Computed values

intermetallic WPd4 [I4/m, no. 87] / EAM (force field) / bulk modulus B 159 GPa
ScAgGa [P-6m2] / PBEsol / bulk modulus B 96 GPa
intermetallic W5MoNi2 [P-4m2, no. 115] / PET-OMat-S (machine-learned potential) / bulk modulus B 268 GPa
NbMn4P2 [P42/mnm] / PBEsol / bulk modulus B 276 GPa
intermetallic YNi2Zn [Pmma, no. 51] / PBEsol / bulk modulus B 104 GPa
Cr2Fe [Fmmm] / SevenNet-0 (machine-learned potential) / bulk modulus B 177 GPa
intermetallic CaIn2SnBi2 [Pmc21, no. 26] / PET-MAD-S 1.6 (machine-learned potential) (remark: doubtful: it relaxed to a cell whose proportions differ from the given one's by over 8%) / bulk modulus B 33 GPa
intermetallic WMo8 [I4/mmm, no. 139] / PET-OMat-S (machine-learned potential) / bulk modulus B 252 GPa